Within DFT-r2SCAN, the neutral V_Ir defect in Ir2Si [No. 62] is found to have a formation energy of a vacancy of the most electropositive element of 0.89 eV and a M_tot(with vacancy) − M_tot(pristine) of 0.00 Bohr magnetons.